Calculated properties

* non-crystalline InGaZnO4, Zn atom (bonded to 4 O; to 5 O without the defect; 1.80 Å from the defect) at an O vacancy (charge 0; the missing O was bonded to 1 In and 3 Zn; nearest metals In at 1.6 Å, Zn at 1.8 Å, Zn at 2.2 Å, Zn at 2.6 Å and In at 3.2 Å): HSE06 on r²SCAN geometries (remark: such values missed their lab check; a learned potential made the glass) nuclear quadrupole coupling constant C_Q of ⁶⁷Zn -12.8 MHz
* amorphous mixed oxide of indium, gallium and zinc in the atomic proportions 2:1:1, Zn atom (bonded to 4 O; to 5 O without the defect; 2.01 Å from the defect) at an O vacancy holding two H (charge +2; as one H on metal and a hydroxyl; the missing O was bonded to 1 In, 1 Ga and 2 Zn; nearest metals In at 1.8 Å, Zn at 2.0 Å, Zn at 2.2 Å, Ga at 2.4 Å and Zn at 3.6 Å): LAK on r²SCAN geometries (remark: such values missed their lab check; a learned potential made the glass) nuclear quadrupole coupling constant C_Q of ⁶⁷Zn -17.0 MHz
* amorphous mixed oxide of indium, gallium and zinc in the atomic proportions 2:1:3, Zn atom (bonded to 4 O; 3.66 Å from the defect) at an O vacancy holding one H (charge -1; as H on metal; the missing O was bonded to 1 In, 2 Ga and 1 Zn; nearest metals Ga at 1.3 Å, In at 1.7 Å, Zn at 2.7 Å, Ga at 3.1 Å and Zn at 3.3 Å): HSE06 on r²SCAN geometries (remark: such values missed their lab check; a learned potential made the glass; metals trap two of the electrons, and in HSE06 such forms are almost never as stable as charge +1) nuclear quadrupole coupling constant C_Q of ⁶⁷Zn 27.1 MHz
* amorphous mixed oxide of indium, gallium and zinc in the atomic proportions 1:1:2, Zn atom (bonded to 5 O; 3.03 Å from the defect) at interstitial H (charge +1; as a hydroxyl; nearest metals Ga at 2.5 Å, Zn at 2.6 Å, Zn at 2.6 Å, Ga at 2.7 Å and In at 2.7 Å): HSE06 on r²SCAN geometries (remark: such values missed their lab check; a learned potential made the glass) nuclear quadrupole coupling constant C_Q of ⁶⁷Zn -34.8 MHz
* amorphous Ga-Zn oxide (Ga:Zn = 1:5), Zn atom (bonded to 4 O; to 5 O without the defect; 3.90 Å from the defect) at an O vacancy holding two H (charge +2; as one H on metal and a hydroxyl; the missing O was bonded to 2 Ga and 1 Zn; nearest metals Ga at 1.4 Å, Zn at 1.9 Å, Ga at 2.3 Å, Zn at 3.6 Å and Zn at 3.6 Å): LAK on r²SCAN geometries (remark: such values missed their lab check; a learned potential made the glass; includes a lasting rearrangement of the glass) nuclear quadrupole coupling constant C_Q of ⁶⁷Zn 25.5 MHz
* amorphous In-Ga-Zn oxide (In:Ga:Zn = 3:1:2), Zn atom (bonded to 4 O at 1.91 to 2.21 Å), defect-free, quenched sample 1: r²SCAN (remark: such values missed their lab check; a learned potential made the glass) nuclear quadrupole coupling constant C_Q of ⁶⁷Zn -17.7 MHz, ηQ 0.86
* amorphous In-Ga-Zn oxide (In:Ga:Zn = 2:1:2), Zn atom (bonded to 4 O; 3.98 Å from the defect) at an O vacancy (charge 0; the missing O was bonded to 3 In and 1 Ga; nearest metals Ga at 1.6 Å, In at 1.9 Å, In at 2.4 Å, In at 2.4 Å and Ga at 3.5 Å): HSE06 on r²SCAN geometries (remark: such values missed their lab check; a learned potential made the glass) nuclear quadrupole coupling constant C_Q of ⁶⁷Zn 25.2 MHz
* amorphous mixed oxide of indium, gallium and zinc in the atomic proportions 1:1:4, Zn atom (bonded to 4 O at 1.89 to 2.15 Å), quenched structure 3, no defects: r²SCAN with semicore states (remark: such values missed their lab check; a learned potential made the glass) nuclear quadrupole coupling constant C_Q of ⁶⁷Zn -25.4 MHz
* amorphous mixed oxide of indium, gallium and zinc in the atomic proportions 1:3:6, Zn atom (bonded to 4 O; 3.60 Å from the defect) at interstitial H (charge -1; as H on metal; nearest metals Zn at 1.6 Å, Ga at 2.4 Å, Zn at 2.8 Å, Zn at 2.9 Å and Zn at 3.0 Å): r²SCAN (remark: such values missed their lab check; a learned potential made the glass; usually not the lowest form at this charge) nuclear quadrupole coupling constant C_Q of ⁶⁷Zn 21.0 MHz, ηQ 0.82
* amorphous In-Zn oxide (In:Zn = 1:3), Zn atom (bonded to 4 O; 3.75 Å from the defect) at interstitial H (charge +1; as a hydroxyl; nearest metals Zn at 2.1 Å, Zn at 2.4 Å, In at 2.6 Å, In at 2.7 Å and Zn at 2.7 Å): r²SCAN (remark: such values missed their lab check; a learned potential made the glass; includes a lasting rearrangement of the glass) nuclear quadrupole coupling constant C_Q of ⁶⁷Zn 15.1 MHz, ηQ 0.16
* amorphous mixed oxide of indium, gallium and zinc in the atomic proportions 2:2:1, Zn atom (bonded to 4 O; 3.98 Å from the defect) at interstitial H (charge +1; as a hydroxyl; nearest metals Ga at 2.5 Å, In at 2.7 Å, Ga at 2.8 Å, Zn at 2.8 Å and In at 2.9 Å): HSE06 on r²SCAN geometries (remark: such values missed their lab check; a learned potential made the glass) nuclear quadrupole coupling constant C_Q of ⁶⁷Zn -15.2 MHz